DFT results

Calculations on Ba₄CoTi₃O₁₁ (space group Cmm2, #35) with r2SCAN yield a volume of 14 Å³ per atom. Calculations on Rb2Fe4O7 (space group C2/m) with r2SCAN+U yield a calculated least direct gap of 2.57 eV. Calculations on Bi₂Si₂O₇ (space group P-1, #2) (gap: HSE06, wavelength: 589, thickness: 500) with an independent-particle absorption spectrum (r2SCAN, shifted to HSE06's gap) yield a calculated height of the onset of absorption above the band gap of 0.25 eV, a refractive index at 589 nm of 2.00 and a birefringence at 589 nm of 0.051. Calculations on MnFeSe₂ (space group Cm, #8) with r2SCAN+rVV10 yield a density of 4.79 g/cm³, an energy above competing phases of 94 meV/atom and a cohesive energy of 4.01 eV/atom.